Simulation summary

formula	case	functional	remark	+1/0 transition level above the VBM of bixbyite In₂O₃ [eV]
O vacancy near the amorphous-Al₂O₃/bixbyite-In₂O₃(001) interface	5.2 Å into the amorphous Al2O3 from interface 1	HISS	one site in one model; one charge is only metastable; the defect moves or rebonds away from this site; the same calculation in HSE06 missed its lab check	4.90